Simulation summary

Calculations on Mn6Fe17O32 (P2/m, #10) with r²SCAN+U yield a mass per unit volume of 4.90 g/cm³ and an energy relative to the most stable decomposition products of 64 meV per atom.
With r²SCAN+rVV10, we obtain for ZnBeTe2 (Pca21) a mass per unit volume of 5.46 g/cm³, an energy relative to the most stable decomposition products of 8 meV per atom and a cohesive energy of the solid of 3.13 eV/atom.